Q: What does GFN1-xTB (tight binding) give for titanium (Ti) (R-3m, No. 166)?
A: The relative total energy (P6/mmm phase taken as zero) is -155.9 meV atom⁻¹.

Task: estimate the PW91 result for WS3 (P4/ncc) (remark: doubtful: it includes the strain energy of another functional's geometry).
Answer: relative total energy (P6/mmm phase taken as zero) -266.4 meV atom⁻¹